At the r2SCAN+rVV10 level, (H3O)Br·H2O in P21/c shows an electron effective mass for density of states calculations of 0.39 m_0, a NC (300 K) of 6.1e+18 per cm³, an energy difference between the first and second conduction bands of 1.29 eV, a hole eff. mass of 2.7 m_0, a hole density-of-states effective mass of 5.3 m_0 and a VB effective density of states at 300 K of 3.1e+20 per cm³.